Calculated properties

r2SCAN gives the Os_Hf defect in monoclinic HfO₂ (in its lowest form at each charge) (remark: not checked against measurements) a defect relaxation volume for q = 0 of -0.6 Å3.